Calculated properties

r²SCAN gives Ga3P2As [Cc] (remark: doubtful: it includes the strain energy of another functional's geometry) an energy relative to the Imm2 order of -0.385 meV/atom.
PBEsol+D3(BJ) predicts that AlGa2N3 [Cm] (remark: doubtful: it includes the strain energy of another functional's geometry) has an energy relative to the Imm2 order of 3.135 meV/atom.